Calculated properties

* low-density a-InGaZnO4 model with ρ = 4.75 g·cm⁻³, Zn atom (neighbours O at 1.93, 1.95, 2.01 and 2.03 Å; nearest metal Zn at 2.81 Å; 2.49 Å from the defect) at an O vacancy (charge +1; the missing O was bonded to 2 In and 1 Ga; nearest metals In at 1.6 Å, Ga at 1.9 Å, Zn at 2.5 Å, In at 2.8 Å and Ga at 3.0 Å): r²SCAN (remark: not checked against measurements; a learned potential made the glass; the isotropic part lacks core polarization; this form is never the stable one in HSE06) isotropic ⁶⁷Zn hyperfine coupling -14.1 MHz, principal ⁶⁷Zn hyperfine value (smallest in size) -11.6 MHz, principal ⁶⁷Zn hyperfine value (middle in size) -14.0 MHz, principal ⁶⁷Zn hyperfine value (largest in size) -16.7 MHz
* low quartz (SiO2), fluorine–germanium defect pair (FO–GeSi), charge 0, spin 1/2, about C1 symmetry, nucleus: Ge with 3 O at 1.75 to 1.77 Å, part of the defect and with the most spin: r2SCAN on HSE06 geometries quadrupole coupling eQVzz/h of ⁷³Ge -8.77 MHz, net spin on the atom (in its Voronoi cell) 0.529 electrons